Calculated properties

- Sn3SbTe2 (Immm): r2SCAN+rVV10, from the optical spectrum conduction-electron plasma energy 5.16 eV
- Ba₃P₂S₈ (barium orthothiophosphate) (P2₁/c): r2SCAN+rVV10 volume 26 Å^3/atom
- Ta₅NbRe₄(111) surface (P4/mmm): r2SCAN meta-GGA specific surface energy 3.4 J/m2
- ZnSi2C2 (R-3m): r2SCAN meta-GGA magnetization M 0.0 μB per atom
- PdTe (R3m), spin-orbit: if heavy: the bands' velocities (r2SCAN, with PBEsol's spin-orbit correction) intraband plasma energy at the r2SCAN level 3.63 eV
- Na₂SnGeBr₆(202̄5) surface (R3): r2SCAN+rVV10 specific surface energy 0.2 J/m2
- CsBaP (Pbcn): r2SCAN+rVV10 G 11 GPa, E 28 GPa
- SrCa₃Al₂Ge₂O₁₂(012) surface (Pm): r2SCAN+rVV10 specific surface energy 1.3 J/m2
- InGaTeSe₄ (Cc): at 0 K, r2SCAN max. clamped EO coefficient rij 21.08 pm/V, largest n³r at constant strain 623.3 pm/V, maximum clamped EO figure of merit n³r/εr (εr in the field direction) 35.37 pm/V
- ThHf₃Zr₄TeS₂₃ (Pm): r2SCAN+rVV10 magnetization M 0.0 μB per atom
- LiBaN (Pca21): r2SCAN+rVV10 energy above the lowest-energy combination of other phases 25 meV/atom
- CsHf₂Zr₄As₃Te₆ (C2/m): r2SCAN meta-GGA crystal density 5.91 g/cm^3, energy above the lowest-energy combination of other phases -17 meV/atom, cohesive energy (E_coh) 4.87 eV atom⁻¹, total DOS at the Fermi energy 0.38 per eV per atom
- Li₃Ag₂F₄(011̄3) surface (P3̄m1): r2SCAN meta-GGA specific surface energy 0.5 J/m2
- PdGa₃ (P4₂/mnm): r2SCAN meta-GGA magnetization M 0.0 μB per atom
- foordite (tin niobate): r2SCAN with independent particles and HSE06's gap, at long wavelengths static birefringence Δn (IPA) 0.222, index of refraction n(λ → ∞) at the independent-particle level 2.45
- Cs₂TlP₇(111̄) surface (Cm): r2SCAN+rVV10 (remark: perhaps lowered by a distortion) specific surface energy 0.3 J/m2